1. cubic magnesium silicide, -1.6% (001) biaxial strain: PET-MAD-S 1.6+D3(BJ) (machine-learned potential) E_strain 5.053 meV atom⁻¹, average in-plane normal stress (+ tensile, − compressive) -2.498 GPa